According to HSE12s+SOC, a (1 0 0) slab of IrMg₂Si₂ (space group No. 127) (12.4 Å thick film) has a work function of 4.13 eV.
At the mBEEF level, a (1 0 1) slab of Al₃Ir₂Mn (space group No. 123) (11.2 Å thick film) shows a work function of 4.52 eV.
At the DFT (PBEsol) level, a (1 0 0) slab of Ru₂LaSi₂N (space group No. 139) (8.1 Å thick film) shows a work function of 4.33 eV.
According to DFT-LDA, the (100) surface of FeIr2Ni (space group I-4m2) (7.3 Å film) has a work function of 4.89 eV.
At the vdW-DF3-opt1 level, a (0001) slab of GaCu₃Au₃ (space group No. 176) (9.0 Å thick film) shows a work function of 5.27 eV.
According to r2SCAN meta-GGA, a (0 1 0) slab of Pd₂Mg₅Sr (space group No. 71) (12.2 Å thick film) has a work function of 3.26 eV.
According to HSE06 hybrid DFT, the (001) surface of Y2NiSi2 (space group C2/m) (8.8 Å film) has a work function of 3.05 eV.
At the DFT (PBEsol) level, the (100) surface of MoNi5 (space group Cmmm) (5.3 Å film) shows a work function of 4.82 eV.
According to TM, a (112̄0) slab of Cu₂NiSr (space group No. 166) (6.2 Å thick film) has a work function of 3.55 eV.
According to DFT-LDA, a (0 0 1) slab of ScYN₂ (space group No. 141) (13.9 Å thick film) has a work function of 3.63 eV.
In experiments on V (bcc, Im-3m), the work function is 4.3 eV (photoelectric emission). According to TM, a (0 0 1) slab of V (space group No. 227) (4.6 Å thick film) has a work function of 3.75 eV.
According to HSE06 hybrid DFT, the (110) surface of Ti4Ga5Sn (space group P4/m) (9.0 Å film) has a work function of 3.65 eV.
At the DFT-LDA level, a (1 1 0) slab of CrMoV₂ (space group No. 225) (8.4 Å thick film) shows a work function of 4.88 eV.
At the HSE06 hybrid DFT level, a (0 0 1) slab of AuPtCa₄ (space group No. 15) (5.5 Å thick film) shows a work function of 2.75 eV.
According to optB86b-vdW, a (1 0 0) slab of AgRhMg₆ (space group No. 139) (11.4 Å thick film) has a work function of 4.04 eV.
At the DFT (PBEsol) level, the (0001) surface of IrZnIn2 (space group P63/mmc) (8.6 Å film) shows a work function of 3.81 eV.
At the GAM level, the (001) surface of VMo2 (space group Cmcm) (13.0 Å film) shows a work function of 4.38 eV.
According to DFT (PBEsol), a (1 0 0) slab of Bi₂CuY (space group No. 129) (9.0 Å thick film) has a work function of 3.94 eV.
According to r2SCAN meta-GGA, a (110) film of CaScAu4 (about 10 Å thick, with Pd for the outermost Au) has a work function of 3.34 eV.
At the HSE06 hybrid DFT level, the (100) surface of Ag8In (space group I4/mmm) (8.7 Å film) shows a work function of 4.14 eV.
According to DFT (PBEsol), a (101̄0) slab of RhScAs (space group No. 189) (17.0 Å thick film) has a work function of 3.55 eV.
According to rev-vdW-DF2, the (100) surface of YCuSb2 (space group P4/nmm) (6.4 Å film) has a work function of 4.42 eV.
According to DFT-LDA, a (1 0 0) slab of SnCuAg₂Te₄ (space group No. 121) (6.1 Å thick film) (remark: doubtful) has a work function of 5.11 eV.
According to HSEsol, the (100) surface of ZrTi4 (space group I4/m) (13.1 Å film) has a work function of 3.63 eV.